Within HSE06, tetragonal MoRh6Ga intermetallic (P4/mmm, #123) (uniaxial strain ∥ [100]: +2.4%) is found to have a density of states within about 0.2 eV of the Fermi level of 0.409 states/eV per atom, an energy relative to the unstrained cell of 8.965 meV/atom and a uniaxial stress, positive in tension of 8.428 GPa.

L12 AuCu3 (Pm-3m) (+3.6% shear strain between [001] and [110]) was studied in MS2, where its density of states within about 0.2 eV of the Fermi level equals 0.277 states/eV per atom, its mean Fermi velocity equals 8.595 10⁵ m/s, its energy relative to the unstrained cell equals 4.301 meV/atom and its shear stress equals 3.128 GPa.